Calculated properties

HSE06-D3(BJ)//r2SCAN+rVV10 with a ωB97M-V cluster correction run on (101) face of α-cristobalite (SiO2) bearing 4.9 single silanols (≡Si–OH) per square nanometre, reaction O-H* + Al2Me6 → O-Al2Me5* + CH4 (first ligand exchange), 1.63 nm² cell (remark: r2SCAN+rVV10 missed its lab check on barriers) finished: Ea as the largest rise from a minimum to a saddle point = 0.65 eV, ΔE‡ relative to separated reactants = -0.19 eV, backward barrier, taken as the largest minimum-to-saddle rise = 2.58 eV, overall Ea (max. rise from any state to a later state, incl. desorption) = 0.65 eV
HSE06-D3(BJ)//r2SCAN+rVV10 run on (2×1) Si(100) with H on every dimer atom, one each, etch step (*Si)2(*SiH)SiH + H2O(g) + H2O(g) → (*Si)2SiH(OH) + *SiH2 + H2O(g) (H2O breaking the Si-Si dimer bond, with a second H2O as the proton's relay), 1.18 nm² cell (remark: r2SCAN+rVV10 missed its lab check on barriers) finished: intrinsic activation energy (relative to the adsorbed reactant) = 1.23 eV, overall activation barrier including product desorption (maximum energy increase from any state to a subsequent one) = 1.23 eV